{"compound": "ordered Ge₀.₇Si₀.₃", "space_group": "R3m", "system": "+0.8% biaxial strain parallel to (112̄0)", "method": "HSE06", "computed band gap [eV]": 0.93}